First-principles data

Q: What does DFT-LDA give for intermetallic Zn4NiMnGa2 in P4/mmm (remark: not the ground state)?
A: The magnetization M is 0.42 μ_B/atom.

Q: What does r²SCAN give for CeRuAsO in P4/nmm?
A: The magnetization M is 0.20 μ_B/atom.